Computed values

PBEsol on HSE06 geometries run on monoclinic HfO2 in P21/c, Sr on Hf's site next to interstitial Cu, charge 0, spin 1/2, about C1 symmetry, nucleus: Cu with 4 O at 1.90 to 1.93 Å and 2 Hf at 2.55 Å, part of the defect and with the most spin (remark: not checked against measurements) finished: e²Qq/h for ⁶³Cu = -11.7 MHz